When CsLiPb2 (I-42d) is calculated with HSE06 hybrid DFT, the computed bandgap is 0.06 eV. We ran r2SCAN meta-GGA on K₂SiAs₂ (Ibam) and found that its computed bandgap is 1.33 eV. When AgMnF₃ (R3) is calculated with r2SCAN meta-GGA, the computed bandgap is 0.57 eV. We ran HSE06 hybrid DFT on KNaThF₆ (P3̄) and found that its computed bandgap is 9.31 eV. We ran HSE06 hybrid DFT on La₂GeI₂ (R3̄m) and found that its computed bandgap is 0.70 eV. When Zn3FeN3 (Pm) is calculated with r2SCAN meta-GGA, the computed bandgap is 0.67 eV. We ran r2SCAN meta-GGA on Mn₂ZrN₄ (Fd3̄m) and found that its computed bandgap is 0.71 eV. We ran HSEsol on Rb₂TiTeSe₂ (Cmcm) and found that its computed bandgap is 1.47 eV. When Fe4O5(OH)3 (Pm) is calculated with r²SCAN+U, the computed bandgap is 0.00 eV. We ran HSE06 hybrid DFT on CsKPt (P6₃/mmc) and found that its computed bandgap is 2.00 eV. When Cs₄Au₂O (I4/mmm) is calculated with r2SCAN meta-GGA, the computed bandgap is 0.62 eV. When GdPd₇B (F4̄3m) is calculated with r2SCAN meta-GGA, the computed bandgap is 0.00 eV. When Mn3Co2NiAs3 (Amm2) is calculated with r2SCAN meta-GGA, the computed bandgap is 0.00 eV. We ran r2SCAN meta-GGA on W₂Si (I4/mcm) and found that its computed bandgap is 0.00 eV. We ran HSE06 hybrid DFT on BiSe (Pnnm) and found that its computed bandgap is 0.00 eV. When SrLu₂O₄ (Cmcm) (start: r²SCAN) is calculated with GW (G0W0 from r²SCAN), the computed bandgap is 5.29 eV.